According to DFT-PBEsol, CdSSeZn (space group P3m1) has a hole effective mass (harmonic mean over directions) of 0.291 mₑ.

According to DFT-PBEsol, KMgSb (space group P4/nmm) (remark: doubtful) has a hole effective mass (harmonic mean over directions) of 0.510 mₑ.

At the DFT-PBEsol level, LiNbCl6 (space group R-3) (-0.8% uniaxial strain along [0001]) shows a hole effective mass (harmonic mean over directions) of 1.055 mₑ, a strain energy per atom of 0.307 meV per atom and a uniaxial stress (+ tensile, − compressive) of -0.282 GPa.

According to revTPSS, C2SiTi (space group P63mc) has a hole effective mass (harmonic mean over directions) of 0.671 mₑ.

At the DFT-PBE level, Al4CdMgO8 (space group F-43m) shows a hole effective mass (harmonic mean over directions) of 1.081 mₑ.

According to SCAN, LaSe3Y (space group P3m1) has a hole effective mass (harmonic mean over directions) of 0.349 mₑ.

At the PBE+D3(BJ) level, GeN4SiSn (space group Cm) shows a hole effective mass (harmonic mean over directions) of 0.685 mₑ.

According to GFN1-xTB (tight binding), Mo3S3Se5W (space group P3m1) (remark: doubtful: it relaxed to a cell whose proportions differ from the given one's by over 8%) has a hole effective mass (harmonic mean over directions) of 1.161 mₑ.

According to DFT (LDA), AgCs3O (space group P63/mmc) (-3% biaxial strain in (10-10), no Poisson relaxation) (remark: doubtful) has a hole effective mass (harmonic mean over directions) of 5.186 mₑ.

At the DFT-r2SCAN level, Pb2SSe (space group P2/m) (remark: doubtful) shows a hole effective mass (harmonic mean over directions) of 0.122 mₑ.

According to DFT-r2SCAN, SnSi4C5 (space group P3m1) has a hole effective mass (harmonic mean over directions) of 0.600 mₑ.

According to DFT-PBE, GeHfO4 (space group P-4m2) (remark: doubtful) has a hole effective mass (harmonic mean over directions) of 1.679 mₑ.

At the PW91 level, S8Si3Sn (space group C2) (+1.8% [010]/[001] shear strain) (remark: doubtful) shows a hole effective mass (harmonic mean over directions) of 1.525 mₑ.

According to DFT-PBE, LaNaO8W2 (space group I-4) (remark: doubtful) has a hole effective mass (harmonic mean over directions) of 2.555 mₑ.

According to WC, AlGa2InO6 (space group R3) ((0001) plane strained biaxially by -1%) (remark: doubtful) has a hole effective mass (harmonic mean over directions) of 1.447 mₑ.

According to DFT-r2SCAN, HfO8TiZr2 (space group C222) (-2% strain applied along the [100] axis) (remark: doubtful) has a hole effective mass (harmonic mean over directions) of 3.115 mₑ.

At the DFT (LDA) level, Ge2O3Zn (space group P4mm) (lattice parameters set to Sn2ZnO3 values) shows a hole effective mass (harmonic mean over directions) of 0.824 mₑ.

According to DFT (LDA), HfTiCl8 (space group P2) (remark: doubtful) has a hole effective mass (harmonic mean over directions) of 1.889 mₑ.

According to PBE+D3, AsBaCaLuO6 (space group P42/mmc) (remark: doubtful) has a hole effective mass (harmonic mean over directions) of 1.502 mₑ.

At the optB88-vdW level, Li2O6TiW (space group R3) shows a hole effective mass (harmonic mean over directions) of 1.942 mₑ.

At the DFT-PBEsol level, Al5AsP4 (space group I-4) (-3% biaxial strain in (001), no Poisson relaxation) shows a hole effective mass (harmonic mean over directions) of 0.340 mₑ, a strain energy per atom of 23.77 meV per atom and an average of the two in-plane principal stresses (tension taken as positive) of -6.369 GPa.

According to DFT-r2SCAN, paraelectric LiO3Ta (at 16 GPa) has a hole effective mass (harmonic mean over directions) of 0.699 mₑ.

At the revPBE level, O8SiSn3 (space group Immm) (+2.25% biaxial strain in (001), no Poisson relaxation) shows a hole effective mass (harmonic mean over directions) of 1.521 mₑ.

According to TASK, GaSe (space group C2/m) has a hole effective mass (harmonic mean over directions) of 0.341 mₑ. As measured, GaSe (phase not stated) has a hole mass of 0.5 m_e (density-of-states, approximate value, p-type, Hall constant).

At the WC level, hexagonal La2O3 (space group P-3m1) (remark: doubtful) shows a hole effective mass (harmonic mean over directions) of 1.568 mₑ.

According to rev-vdW-DF2, YGa5N6 (space group C2/m) (remark: doubtful) has a hole effective mass (harmonic mean over directions) of 0.644 mₑ.

According to DFT (LDA), F6NiPt (space group R-3) ((0001) plane strained biaxially by -1.5%) has a hole effective mass (harmonic mean over directions) of 4.491 mₑ, a maximum local spin moment of 1.536 μB, a strain energy per atom of 1.385 meV per atom and an average of the two in-plane principal stresses (tension taken as positive) of -1.152 GPa.

At the r2SCAN+rVV10 level, I2InTl (space group P4/mmm) (remark: doubtful) shows a hole effective mass (harmonic mean over directions) of 0.275 mₑ.

According to optB86b-vdW, Pb2HfTiO6 (space group P4/mmm) has a hole effective mass (harmonic mean over directions) of 0.450 mₑ.

At the DFT-r2SCAN level, AgF4Li (space group P21/c) (+4.5% strain applied along the [100] axis) (remark: doubtful) shows a hole effective mass (harmonic mean over directions) of 5.128 mₑ.

According to TPSS, proustite Ag3AsS3 ((0001) plane strained biaxially by -2.4%) has a hole effective mass (harmonic mean over directions) of 0.559 mₑ.

According to DFT-PBE, Ba4InNbO8 (space group C2/m) (+3% biaxial strain in (100), no Poisson relaxation) (remark: doubtful) has a hole effective mass (harmonic mean over directions) of 1.988 mₑ.